According to PBEsol ΔSCF on r²SCAN+rVV10 geometries, a surface Hf atom (bonded to 6 O, and to C of the adsorbate; 1.4 Å below the adsorbate-free surface's top heavy atom) beside intact adsorbed Pt(MeCp)Me3 on bare monoclinic HfO2(-111) (coverage 0.76 per nm²) (remark: its lab check passed, but had no case like this; its calibration, in a metal, may not carry over; less sure for a transition metal in a compound) has a Hf 4f7/2 binding energy (referenced to the vacuum level of the adsorbate-free surface, calibrated to one measured line) of 21.30 eV.